DFT results

With r2SCAN+U, we obtain for Ni(BF4)F2 (space group P-1) a density ρ of 2.91 g/cm3 and a formation energy ΔE_cp relative to the most competing phases of 105 meV atom⁻¹.

With DFT-r2SCAN, we obtain for KMnO4 (space group #52) a density ρ of 2.60 g/cm3, a formation energy ΔE_cp relative to the most competing phases of 41 meV atom⁻¹ and a cohesive energy per atom of 4.12 eV per atom. In the lab, KMnO4 (Pnma) shows a density of 2.7 g/cm³ (293 to 298 K) and a cohesive energy of 2203.8 kJ/mol (enthalpy of atomisation at 298 K).

With DFT-r2SCAN, we obtain for BCoNb (space group #59) a shear modulus of 166 GPa and an E-modulus of 410 GPa.

With r2SCAN+U, we obtain for Be2Cu3O5 (space group #131) a total magnetic moment per atom of 0.00 Bohr magnetons per atom.

With r2SCAN+rVV10, we obtain for Cu5FTe2 (space group #123) a formation enthalpy of -0.25 eV per atom.

Calculations on Zn3Ti2N4 (space group Pmc21) with DFT-r2SCAN yield a density ρ of 4.96 g/cm3, a formation energy ΔE_cp relative to the most competing phases of 78 meV atom⁻¹, a cohesive energy per atom of 4.53 eV per atom and a DOS(E_F) of 0.05 per eV per atom.

Calculations on Ag2As4Fe3Hf (space group #11) with r2SCAN+rVV10 yield a formation enthalpy of -0.24 eV per atom.

With r2SCAN+U, we obtain for MnIr2O5 (space group P63/mmc) a density ρ of 9.66 g/cm3, a formation energy ΔE_cp relative to the most competing phases of 259 meV atom⁻¹ and a DOS(E_F) of 0.54 per eV per atom.

Calculations on Cu2Nb (space group #191) with DFT-r2SCAN yield a density ρ of 9.02 g/cm3, a cohesive energy per atom of 4.76 eV per atom and a DOS(E_F) of 0.254 per eV per atom.

Calculations on Fe6WO12 (space group R-3) with DFT-r2SCAN yield a density ρ of 6.09 g/cm3, a formation energy ΔE_cp relative to the most competing phases of 77 meV atom⁻¹ and a cohesive energy per atom of 5.43 eV per atom.

Calculations on NiRuTaO6 (space group Pmn21) with r2SCAN+U yield a total magnetic moment per atom of 0.00 Bohr magnetons per atom.

Calculations on Ag2AsS4Tl (space group #121) with DFT-HSE06 yield a calculated minimum direct energy gap of 2.28 eV.

Calculations on Ca3CSe (space group Pnma) with DFT-r2SCAN yield a formation enthalpy of -0.78 eV per atom.

With r2SCAN+rVV10, we obtain for F8InTa (space group #5) a total magnetic moment per atom of 0.00 Bohr magnetons per atom.

Calculations on LuPd2 (space group #181) with DFT-r2SCAN yield a total magnetic moment per atom of 0.00 Bohr magnetons per atom.

With DFT-r2SCAN, we obtain for Co2Si-type Pd2Sn a total magnetic moment per atom of 0.00 Bohr magnetons per atom.

Calculations on Mn3MoN4 (space group P-3m1) with DFT-r2SCAN yield a largest atom-resolved magnetic moment of 3.94 μB, a magnetisation μ_0M of 0.00 T, an absolute spin polarisation at the Fermi level of 0.00 % and an energy change from FM to the most stable non-FM ordering of -161 meV per magnetic atom.

With r2SCAN+DMFT at 600 K with a fixed double counting, paramagnetic, we obtain for Fe3RuY2 (space group #166) (double counting: fixed, bands: r2scan, kelvin: 600) an energy gap from paramagnetic DMFT of 0.0 eV, a maximum persistent local magnetic moment along one axis in the paramagnetic state (DMFT) of 1.50 μB and a largest equal-time local moment along one axis in DMFT of 2.23 μB.

With DFT-r2SCAN, we obtain for Fe5P3W (space group #38) a shear modulus of 83 GPa and an E-modulus of 216 GPa.

With r2SCAN+U, we obtain for CaFe10O16 (space group #20) a total magnetic moment per atom of 0.37 Bohr magnetons per atom.

Calculations on MnRu (space group #221) with DFT-r2SCAN yield a B_0 of 206 GPa.

Calculations on Fe3LaO6 (space group #45) with DFT-r2SCAN yield a density ρ of 5.52 g/cm3, a formation energy ΔE_cp relative to the most competing phases of 119 meV atom⁻¹ and a cohesive energy per atom of 5.62 eV per atom.

With r2SCAN+rVV10, we obtain for ZnVTe2 (space group C2) a density ρ of 5.22 g/cm3, a formation energy ΔE_cp relative to the most competing phases of 260 meV atom⁻¹ and a cohesive energy per atom of 3.21 eV per atom.

With DFT-HSE06, we obtain for Cs10Sn4Te3 (space group #121) a calculated band gap E_g of 1.81 eV.

Calculations on InMo3N5 (space group #2) with DFT-r2SCAN yield a volume of 12.3 Å^3/atom.

Calculations on Fe4Li3Mo4NaO20 (space group #8) with r2SCAN+U yield a density ρ of 3.79 g/cm3 and a formation energy ΔE_cp relative to the most competing phases of 77 meV atom⁻¹.

With r2SCAN+DMFT at 600 K, paramagnetic, we obtain for Al2BMoO6 (space group #62) (double counting: following, bands: r2scan, kelvin: 600) a PM-phase electronic gap within DMFT of 2.6 eV, a maximum persistent local magnetic moment along one axis in the paramagnetic state (DMFT) of 2.80 μB and a largest equal-time local moment along one axis in DMFT of 2.99 μB.

Calculations on Cu2NiPd3 (space group #164) (u: 5.0, j: 0.1, double counting: fixed, bands: pbesol, kelvin: 600) with PBEsol+DMFT at 600 K with U = 5 eV, J = 0.1 eV and a fixed double counting yield a magnetic-ion contribution to the states at the poorer edge of the DMFT gap (0 if there is no gap or a wide band sets it) of 0.00 %.

Calculations on the (011) facet of H6Na3V (space group #14) with r2SCAN+rVV10 (remark: perhaps lowered by a distortion) yield a γ_surf of 0.45 J/m².

Calculations on CoCrSi2 (space group #4) with DFT-r2SCAN yield a largest atom-resolved magnetic moment of 0.75 μB, a magnetisation μ_0M of 0.21 T, an absolute spin polarisation at the Fermi level of 38 % and an energy change from FM to the most stable non-FM ordering of 11 meV per magnetic atom.

Calculations on ordered W0.5Mo0.5S4 (space group #1) with the RPA on formation and cohesion (on r2SCAN's orbitals) yield a formation energy from exact exchange plus RPA correlation (EXX+RPA) of -0.52 eV per atom and a RPA atomization energy per atom of 4.18 eV per atom.

Calculations on Fe4O12SrV2 (space group #160) with r2SCAN+U yield a total magnetic moment per atom of 0.00 Bohr magnetons per atom.